First-principles data

Calculations on an In atom (bonded to 5 O at 2.09 to 2.35 Å) in amorphous phase of In-Ga-Zn-O with 3:2:1 cation stoichiometry (defect-free, quenched sample 2) with DFT-r2SCAN (remark: such values missed their lab check, which had only other elements; a learned potential made the glass) yield a ¹¹⁵In NQCC (C_Q) of 82 MHz and an EFG asymmetry parameter η of 0.67.
Calculations on the reaction Ti(NH3)Br4* → TiBr4* + NH3* on N/Ti-terminated TiN(100) with harmonic transition-state theory on r²SCAN+rVV10//rev-vdW-DF2 (remark: the same calculation in rev-vdW-DF2 missed its lab check on barriers; only an estimate, as no saddle converged) yield a log10 of the forward rate constant in s⁻¹ at 200 °C of 4.7, a log10 of the forward rate constant in s⁻¹ at 300 °C of 6.4 and a log10 of the forward rate constant in s⁻¹ at 400 °C of 7.7.
With scalar-relativistic r²SCAN, we obtain for a single gas-phase pair of neutral He and Mn atoms (lowest electronic state found, head-on collision, by centre-of-mass energy) (remark: not checked against measurements) an apsis of the collision at 1000 eV of 0.2177 Å and an apsis of the collision at 3000 eV of 0.1156 Å.
Calculations on the gas-phase dissociative ionization e⁻ + Pt(acac)2 → Pt(acac) + acac⁺ (rearranged) + 2 e⁻ (acac: acetylacetonato) with r²SCAN-D4//ωB97X-D3(BJ) (remark: not checked against measurements) yield a thermodynamic threshold (T = 0 K) of 13.46 eV.
Calculations on e + SiH2Cl → H + SiHCl+ + 2e (dissociative ionization, gas phase) with CCSD(T)//ωB97X-D3(BJ) (remark: not checked against measurements) yield a thermodynamic threshold (T = 0 K) of 11.66 eV.
Calculations on Cd-site As in wurtzite CdSe in P63mc, No. 186 with DFT-HSE06 (remark: a charge may not be stable; a further charge may be stable) yield a highest stable charge state of 2 e.
Calculations on the gas-phase dissociation Si(CH2SiMe3)(OMe)3⁺ (in loosely held pieces) → Si(CH2SiMe3)(OMe)2⁺ + OCH3 with ωB97M-V//ωB97X-D3(BJ) (remark: not checked against measurements) yield a ΔE_diss(0 K) of 2.42 eV.
With ωB97X-D3(BJ), we obtain for gaseous FeI(CO)2 (name: dicarbonyliodoiron) a zero-point vibrational energy of 0.419 eV, a smallest harmonic wavenumber of 40 cm⁻¹ and a highest harmonic frequency of 2218 cm⁻¹.
With ωB97M-V/SMD//B3LYP-D4, we obtain for the rupture of the Si–N linkage upon OH⁻ attack on SiF3–N(SiH3)2 (a molecular model of silicon nitride) in aqueous media (3 further explicit waters, etchant at 1 mol/L, associative path) (remark: this method missed its lab check; no saddle was found, so a constrained structure stands in for it) a TS1 electronic energy relative to infinitely separated reactants (Si-O bond forming, H transferring) of -26.7 kJ/mol.
With B2GP-PLYP-D3(BJ)//ωB97X-D3(BJ), we obtain for the gas-phase dissociative ionization e⁻ + GaCp → Ga⁺ + Cp + 2 e⁻ (remark: not checked against measurements) a thermodynamic threshold (T = 0 K) of 9.68 eV.
With rev-vdW-DF2, we obtain for the reaction Ta(NH)Cl3* → Ta(NH)Cl2* + Cl* on N-terminated ε-TaN(10-11) (remark: this method missed its lab check; no saddle, as the path falls straight to the products; the top lies below the separated reactants or products) a barrier along the proposed path, relative to the adsorbed reactant of -0.06 eV.
Calculations on gaseous Ru(dmpd)⁻ (anion of: (2,4-dimethylpentadienyl)ruthenium) with ωB97M-V//ωB97X-D3(BJ) yield a 2S+1 (ground state) of 3.